Crystal, System, Functional, Remark, "Energy released on binding a free N atom, with the defect in charge state -1 both before and after [eV]"
V_S–N complex near the a-HfO₂/1L-MoS₂ interface, "located in the single layer of MoS₂, 1.5 Å off interface #1", HSE06+D3(BJ), one site in one model; a nearby site is lower; a lower state of another sort isn't counted; a broken-symmetry spin state; not checked against measurements, 6.44